## step Ti(CH3CH(CH3)O)* → Ti* + CH3CH(CH3)O* on the Si/Ti-terminated Ti5Si3(0001) surface
RPBE//rev-vdW-DF2 results
remark: the program warned about an electronic state
activation barrier relative to the adsorbed reactant: 0.81 eV

## the reaction CH3CH(CH3)NCHCH3* → CH3CH(CH3)NCCH3* + H* on Co/Si-terminated CoSi2(110)
RPBE//rev-vdW-DF2 results
activation barrier relative to the adsorbed reactant: 0.58 eV
Ea,app (from the gas-phase reactant): 0.14 eV

## *CH3CH(CH3)OH → *CH3C(CH3)OH + *H on Ru(0001) predosed with chlorine to 5.9 atoms nm⁻², surface cell area 1.02 nm²
RPBE//rev-vdW-DF2 results
remark: the barrier may be too high, as the path starts above the reactants' lowest state; the barrier may be too low, as DFT didn't follow the whole path
activation barrier relative to the adsorbed reactant: 1.36 eV
Ea,app (from the gas-phase reactant): 1.43 eV

## reaction IrCp(CO)2* → Ir(cyclo[CCHCHCHCH])(CO)2* + H* on Ir(111) precovered with 5.0 O per nm², surface cell area 1.61 nm²
r2SCAN+rVV10//rev-vdW-DF2 results
remark: the same calculation in rev-vdW-DF2 missed its lab check on clean surfaces' barriers; an adsorbate's ring lies on the surface, and has nearly left its metal
activation barrier relative to the adsorbed reactant: 0.53 eV